Computed values

[RPBE ΔSCF on r2SCAN+rVV10 geometries] O(2×1)/Mo(110) with threefold-hollow adsorption at θ_O = 0.5, surface Mo atom (bonded to 2 O and 10 Mo, and to S of the adsorbate; 1.1 Å below the adsorbate-free surface's top heavy atom) beside reacted EtSH (split into C2H5S (on Mo) and H (on Mo)), coverage 0.89 × 10¹⁴ cm⁻² (remark: its lab check passed, but had no case like this; other products may be lower): Mo 3d5/2 core-electron binding energy (CEBE) from E_F on a scale anchored to one measured line = 228.29 eV, Mo 3d5/2 BE shift from the substrate signal = 0.39 eV